First-principles data

[r²SCAN+rVV10, harmonic] triclinic Ag4 Cu1 I5 [P-1, #2]: single-axis r.m.s. atomic displacement √⟨u²⟩ of Ag at T = 298 K (r2SCAN with van der Waals correction) = 0.213 Å
[r²SCAN+rVV10, harmonic] cubic Ag2 I4 Zn1 [Fd-3m, #227], element: Ag: single-axis r.m.s. atomic displacement √⟨u²⟩ of Ag at T = 298 K (r2SCAN with van der Waals correction) = 0.231 Å